Computed values

Task: estimate the r2SCAN+rVV10 result for a fcc Co (111)/rhombohedral Ga$_2$O$_3$ (0001) junction (remark: this method failed a lab check: work of separation).
Answer: interface separation energy 1.34 J/m²

Q: What does r2SCAN+rVV10 give for AgMg (110) bonded to Al-terminated Ti$_2$AlC (0001) (211 MAX type)?
A: The work of interfacial separation per unit area is 2.00 J/m², the metal–substrate work of adhesion W$_a$ (not exceeding 2σ_metal) is 2.00 J/m², the Young's contact angle is 33 degrees and the separation between the metal and substrate slabs is 2.29 Å.

Task: estimate the r2SCAN+rVV10 result for Nb (110) bonded to Nb$_2$C (01$\bar{1}$1) (anti-CdI2 type).
Answer: work of interfacial separation per unit area 4.16 J/m², metal–substrate work of adhesion W$_a$ (not exceeding 2σ_metal) 4.16 J/m², Young's contact angle 47 degrees and separation between the metal and substrate slabs 2.23 Å

Task: estimate the r2SCAN+rVV10 result for a hexagonal NiSb (0001)/orthorhombic Cu$_3$Sn (001) junction.
Answer: interface separation energy 2.20 J/m², shortest nearest-neighbour distance across the interface 2.36 Å and ΔΦ (NiSb relative to Cu$_3$Sn) -0.04 eV

Task: estimate the r2SCAN+rVV10 result for a rhombohedral AlF$_3$ (01$\bar{1}$2)/tetragonal K$_2$PdCl$_4$ (001) junction.
Answer: interface separation energy 0.12 J/m², shortest nearest-neighbour distance across the interface 2.87 Å and interface dipole (ID) 0.31 eV

Q: What does r2SCAN+rVV10 give for a tetragonal Ir$_3$Si (001)/cubic CoSi$_2$ (110) junction?
A: The interface separation energy is 5.14 J/m², the shortest nearest-neighbour distance across the interface is 2.32 Å and the ΔΦ (Ir$_3$Si relative to CoSi$_2$) is 0.36 eV.

Q: What does r2SCAN+rVV10 give for In (101) bonded to Al$_2$O$_3$ (0001) (corundum structure) (remark: this method failed a lab check: a work of adhesion's change between two substrates)?
A: The work of interfacial separation per unit area is 0.75 J/m² and the metal–substrate work of adhesion W$_a$ (not exceeding 2σ_metal) is 0.75 J/m².
In the lab, In on Al2O3 shows a work of adhesion of 0.245 J/m² (liquid metal, at metal's melting point).

Task: estimate the r2SCAN+rVV10 result for a tetragonal InBi (001)/Chevrel-phase Mo$_3$Te$_4$ (01$\bar{1}$2) junction.
Answer: interface separation energy 0.48 J/m², shortest nearest-neighbour distance across the interface 2.90 Å and ΔΦ (InBi relative to Mo$_3$Te$_4$) -0.67 eV

Task: estimate the r2SCAN+rVV10 result for Nb (110) bonded to NiSi (011) (MnP type) (remark: this method failed its lab check).
Answer: work of interfacial separation per unit area 3.92 J/m², metal–substrate work of adhesion W$_a$ (not exceeding 2σ_metal) 3.92 J/m² and Young's contact angle 55 degrees

Task: estimate the r2SCAN+rVV10 result for a cubic ScPd$_3$ (100)/tetragonal LaCuOSe (102) junction (remark: this method failed a lab check: work of separation).
Answer: interface separation energy 1.68 J/m²

Q: What does r2SCAN+rVV10 give for a tetragonal Ba$_2$HfS$_4$ (101)/triclinic HfZrO$_4$ (110) [baddeleyite (110)] junction?
A: The interface separation energy is 1.40 J/m², the shortest nearest-neighbour distance across the interface is 1.97 Å and the interface dipole (ID) is 0.12 eV.

Task: estimate the r2SCAN+rVV10 result for Pd (001) bonded to MoB (110) (α-MoB type).
Answer: work of interfacial separation per unit area 4.11 J/m², metal–substrate work of adhesion W$_a$ (not exceeding 2σ_metal) 4.11 J/m², Young's contact angle 16 degrees and separation between the metal and substrate slabs 1.54 Å